Simulation summary

According to r2SCAN meta-GGA, Al4HfZrC5 in R3m (+1.5% biaxial strain in the (0001) plane) has a lattice constant a of 3.378 Å, a lattice constant c of 40.65 Å, a theoretical density of 5.429 g/cm3, a mean nearest-neighbour distance of 2.096 Å, a minimum first-shell distance around Hf of 2.349 Å and a distance from Hf to its farthest first-shell neighbor of 2.375 Å.
At the PET-OMat-S (machine-learned potential) level, La2CdSiO6 in P4/mmm shows an average volume per atom of 12.9 Å³ per atom.
At the DFT (PBE) level, ordered Si0.5Ge0.25Sn0.25 in P3m1 shows a N(E) within ~0.2 eV of E_F of 0.222 states/eV per atom.
According to DFT (PBE), YScTa2O8 in C2 (+4.5% shear strain between [100] and [010]) (remark: doubtful) has a hole eff. mass (directional harmonic avg.) of 2.165 m_e.